First-principles data

We ran r2SCAN meta-GGA on Ba₂ReTcO₆ (Fm3̄m) and found that its formation energy is -2.37 eV/atom.

When PdBi (P2₁3) is calculated with DFT (PBE), the formation energy is -0.19 eV/atom.

We ran r2SCAN+rVV10 on chromium diantimonide (Pnnm) and found that its formation energy is -0.08 eV/atom.

When Tl₂AgBSe₄ (P1̄) is calculated with r2SCAN+rVV10, the formation energy is -0.25 eV/atom.